Formula	Space group	Method	Result
caesium hexafluoroarsenate (CsAsF₆)	No. 148	an optimally tuned hybrid with spin-orbit coupling	calculated electronic band gap 11.68 eV
ThBeC	No. 63	rev-vdW-DF2	net magnetization 0.00 μB/atom
calcium hydroxybromide (Ca(OH)Br)	No. 186	r2SCAN+rVV10	net magnetization 0.00 μB/atom
Co₂OBr₂	No. 119	r²SCAN	calculated lowest direct bandgap 1.48 eV
CuCrOCl₂	No. 15	GGA-PBE	V/N 17.6 A^3/atom
NH4VCl3	P-3	r2SCAN+rVV10	largest site-resolved magnetic moment 2.37 μB; net magnetization 0.00 T; energetic preference for ferromagnetism over the lowest-lying alternative ordering -161 meV per magnetic atom
YCo₂BeB₅	No. 44	GGA-PBE	V/N 9.2 A^3/atom
Rb₃CrF₆	No. 225	r2SCAN+U	ρ_calc 3.81 g/cm³; energy above the convex hull of competing phases 13 meV per atom